Simulation summary

Q: What does MACE-MPA-0 (machine-learned potential) give for hexagonal Ti4AlSiC2 [P-6m2]?
A: The bulk modulus K is 151 GPa.

Q: What does DFT-PBEsol give for trigonal Ta2Nb2VN5 [P3m1]?
A: The lowest optical-branch frequency at the BZ center (negative for an imaginary mode) is 93.18 cm⁻¹.

Q: What does SevenNet-l3i5 (machine-learned potential) give for Sr2Hf3O8 [C2/m]?
A: The heat of formation is -3.41 eV/atom.

Q: What does DFT-r2SCAN give for hexagonal VZn2 [P6/mmm] (remark: not the ground state; doubtful)?
A: The density of states within about 0.2 eV of the Fermi energy is 0.736 states/eV per atom, the average band velocity magnitude at EF is 2.167 10⁵ m/s, the direction-averaged ωp is 2.805 eV, the ħω_p,ab is 1.764 eV, the ωp ∥ c is 4.169 eV and the product of resistivity and electron mean free path, averaged over directions is 19.36 10⁻¹⁶ Ω m².

Q: What does DFT-HSE06 give for quaternary Heusler MnCoNiSn [F-43m] (remark: without LO-TO splitting)?
A: The highest optical phonon frequency at Γ is 231 cm⁻¹.

Q: What does DFT-r2SCAN give for trigonal CdMgSSe [P3m1]?
A: The heat of formation is -1.16 eV/atom.

Q: What does SevenNet-0 (machine-learned potential) give for tetragonal Pb6MgSe7 [I4/mmm] (on the lattice of Pb6CdSe7)?
A: The lowest optical-branch frequency at the BZ center (negative for an imaginary mode) is -98.18 cm⁻¹.

Q: What does DFT-r2SCAN give for tetragonal KLi2SbS4 [I-42m] (+1.5% shear strain between [110] and [001]) (remark: without LO-TO splitting)?
A: The highest optical phonon frequency at Γ is 384 cm⁻¹.

Task: estimate the MACE-MPA-0 (machine-learned potential) result for Heusler TiPd2Sn [Fm-3m].
Answer: heat of formation -0.60 eV/atom

Q: What does mBEEF give for CdZn6S7 [R3m]?
A: The theoretical VBM–CBM gap is 2.44 eV.

Task: estimate the DFT-r2SCAN result for Ti4PtAg [Cmmm].
Answer: lowest optical-branch frequency at the BZ center (negative for an imaginary mode) 81.10 cm⁻¹

Task: estimate the WC result for 2H-YCuO2 [P63/mmc] (+1.6% biaxial strain in the (10-10) plane, other dimensions held).
Answer: strain-induced change in total energy 7.574 meV/atom and mean in-plane stress (negative in compression) 4.831 GPa

Q: What does BEEF-vdW give for stannite-type copper manganese tin sulfide?
A: The volume per atom is 21.2 Å3/atom.

Q: What does DFT-r2SCAN give for monoclinic BaSr2CaTe4 [P2/m]?
A: The hole eff. mass (directional harmonic avg.) is 0.386 mₑ.

Task: estimate the PBEsol+D3(BJ) result for monoclinic Cs2SrMg2S4 [C2/m] (+1.6% biaxial strain in the (001) plane).
Answer: strain-induced change in total energy 3.127 meV/atom and mean in-plane stress (negative in compression) 1.086 GPa

Task: estimate the SevenNet-0+D3(BJ) (machine-learned potential) result for BaAl2SnO6 [P-3m1] (remark: without LO-TO splitting).
Answer: highest optical phonon frequency at Γ 964 cm⁻¹

Q: What does DFT-HSE06 give for orthorhombic Cd4HgS4Te [Imm2] (+1% biaxial strain in the (001) plane)?
A: The theoretical lowest direct band-gap energy E_dir is 1.138 eV, the strain-induced change in total energy is 0.815 meV/atom and the mean in-plane stress (negative in compression) is 0.475 GPa.

Q: What does DFT-HSE06 give for tetragonal Cd2HgZnS4 [P-4m2]?
A: The theoretical VBM–CBM gap is 1.78 eV.

Task: estimate the DFT-PBEsol result for tetragonal RuPtNi2Ge2 [P4mm].
Answer: volume per atom 13.1 Å3/atom

Q: What does DFT-HSE06 give for orthorhombic MoPt5 [Cmmm] (on the lattice of FePt5) (remark: without LO-TO splitting)?
A: The highest optical phonon frequency at Γ is 195 cm⁻¹.

Q: What does DFT (LDA) give for hexagonal boron nitride (+4.5% shear strain between [11-20] and [1-100])?
A: The strain-induced change in total energy is 19.24 meV/atom and the shearing stress is 15.72 GPa.

Task: estimate the PET-OMat-S (machine-learned potential) result for W5MoN6 [P3m1].
Answer: elastic stiffness constant C44 55.09 GPa, Poisson's ratio (Hill) 0.372, polycrystalline longitudinal elastic wave velocity vl 5.600 km/s, polycrystalline shear wave velocity 2.529 km/s and elastic-constant Debye temperature TD 371.7 K

Task: estimate the DFT-HSE06 result for tetragonal Mg2SeTe [P4/mmm] (+2.25% shear strain between [100] and [001]).
Answer: theoretical lowest direct band-gap energy E_dir 1.562 eV, strain-induced change in total energy 1.374 meV/atom and shearing stress 0.841 GPa

Q: What does DFT (LDA) give for tetragonal GaAl3P2Sb2 [P-4m2] (remark: doubtful: it includes the strain energy of another functional's geometry)?
A: The heat of formation is -0.32 eV/atom.

Q: What does DFT-r2SCAN give for Cu2GaBS4 [I-4] (remark: without LO-TO splitting)?
A: The highest optical phonon frequency at Γ is 599 cm⁻¹.

Task: estimate the HSEsol result for rhombohedral PtAuAg2 [R3m].
Answer: theoretical VBM–CBM gap 0.00 eV

Q: What does HSE06+D3(BJ) give for monoclinic AsBi4P [Cm]?
A: The theoretical VBM–CBM gap is 0.00 eV.

Task: estimate the HSE12s+SOC result for hexagonal Mg3Ir2RhSn3 [P-62m].
Answer: theoretical VBM–CBM gap 0.00 eV

Q: What does DFT-PBEsol give for tetragonal Zr2Al [I4/mcm]?
A: The phonon-limited in-plane resistivity ρab at 300 K is 58.75 μΩ·cm, the ρc (phonon-limited, 300 K) is 36.71 μΩ·cm, the electron-phonon coupling constant λ is 0.613 and the electronic MFP λe (T = 300 K) is 2.707 nm.
Experimentally, Zr2Al (phase not stated) has a resistivity of 80 μΩ cm (293 K).

Q: What does WC give for rhombohedral Al5As4Sb [R3m]?
A: The heat of formation is -0.39 eV/atom.

Q: What does WC give for CaLiIn5 [P4/mmm] (on the lattice of CaZnIn5)?
A: The density of states within about 0.2 eV of the Fermi energy is 0.486 states/eV per atom.

Q: What does DFT-HSE06 give for β-strontium aluminate [P6_322] (on the lattice of BaAl2O4) (remark: without LO-TO splitting)?
A: The highest optical phonon frequency at Γ is 972 cm⁻¹.